Calculated properties

CsGaP in Immm / r2SCAN / volume 33 Å³/atom
Pd3Ni in I4/mmm, (100) surface, 3.8 Å film / PBEsol / mean distance to the nearest neighbour 2.528 Å / distance between the film's outermost nuclei 2.245 Å / shortest distance between two atoms 2.508 Å